Calculated properties

| Crystal | Symmetry | System | Theory | Specific surface energy [J m⁻²] |
|---|---|---|---|---|
| La3Au2Si4 | C2/m | (010) surface, 4.2 Å film | PET-MAD-S 1.6 (machine-learned potential) | 1.18 |
| BaPt2In | P63/mmc | (10-10) surface, 12.0 Å film | r2SCAN meta-GGA | 1.22 |